First-principles data

## O/Pt(1 ML)/Ir(111) (ε = -2%)
the mean of r2SCAN and BEEF-vdW results
O adsorption energy at 1/4 ML coverage: -0.502 eV
differential O adsorption energy from 1/4 to 1/2 ML: 0.213 eV
work-function change Δφ at 1/4 monolayer: 0.38 eV
surface-normal vibrational wavenumber of O at 1/4 ML: 470 cm-1
surface–subsurface layer swap energy with adsorbed O: -0.12 eV per atom

## O/Al(1 ML)/Ir(111) (ε = +4%)
the mean of r2SCAN and BEEF-vdW results
O adsorption energy at 1/4 ML coverage: -4.92 eV
differential O adsorption energy from 1/4 to 1/2 ML: -4.98 eV
differential O adsorption energy from 1/2 to 1 ML: -5.36 eV
work-function change Δφ at 1/4 monolayer: 0.09 eV
surface-normal vibrational wavenumber of O at 1/4 ML: 465 cm-1
surface–subsurface layer swap energy with adsorbed O: 0.99 eV per atom

## oxygen on Hf(0001)
HSE06 (free layers: 2, layers: 4) results
O adsorption energy at 1/4 ML coverage: -6.25 eV
work-function change Δφ at 1/4 monolayer: -0.49 eV

## O/Ir(111) at +1% strain
HSE06 (free layers: 2, k points: 12, layers: 4) results
O adsorption energy at 1/4 ML coverage: -1.74 eV
work-function change Δφ at 1/4 monolayer: 0.22 eV

## oxygen on a monolayer of Zn on Pt(111) at +3% strain
PET-MAD (a learned potential) results
O adsorption energy at 1/4 ML coverage: -3.74 eV
differential O adsorption energy from 1/4 to 1/2 ML: -3.25 eV
differential O adsorption energy from 1/2 to 1 ML: -1.20 eV
surface-normal vibrational wavenumber of O at 1/4 ML: 432 cm-1

## O/Rh(111) at +1% strain
PET-MAD (a learned potential) results
O adsorption energy at 1/4 ML coverage: -3.02 eV
differential O adsorption energy from 1/4 to 1/2 ML: -2.48 eV
differential O adsorption energy from 1/2 to 1 ML: -1.46 eV
surface-normal vibrational wavenumber of O at 1/4 ML: 504 cm-1

## oxygen on Re(0001)
r2SCAN (free layers: 2, k points: 12, layers: 4) results
O adsorption energy at 1/4 ML coverage: -3.84 eV
differential O adsorption energy from 1/4 to 1/2 ML: -3.72 eV
work-function change Δφ at 1/4 monolayer: 0.10 eV
surface-normal vibrational wavenumber of O at 1/4 ML: 540 cm-1

## O/Mo(110) at +2% strain
the mean of r2SCAN and BEEF-vdW results
O adsorption energy at 1/4 ML coverage: -4.30 eV
differential O adsorption energy from 1/4 to 1/2 ML: -4.02 eV
differential O adsorption energy from 1/2 to 1 ML: -3.50 eV
work-function change Δφ at 1/4 monolayer: 0.02 eV
surface-normal vibrational wavenumber of O at 1/4 ML: 468 cm-1
surface–subsurface layer swap energy with adsorbed O: 0.00 eV per atom

## O_ads on Rh/Sc(0001) capped with one monolayer of Ti
PET-MAD (a learned potential) results
O adsorption energy at 1/4 ML coverage: -6.80 eV
differential O adsorption energy from 1/4 to 1/2 ML: -6.68 eV
differential O adsorption energy from 1/2 to 1 ML: -6.08 eV
surface-normal vibrational wavenumber of O at 1/4 ML: 433 cm-1

## atomic oxygen on an Al monolayer on Mo/Al(111) at a strain of -4.8%
PET-MAD (a learned potential) results
O adsorption energy at 1/4 ML coverage: -5.26 eV
differential O adsorption energy from 1/4 to 1/2 ML: -5.14 eV
differential O adsorption energy from 1/2 to 1 ML: -5.83 eV
surface-normal vibrational wavenumber of O at 1/4 ML: 437 cm-1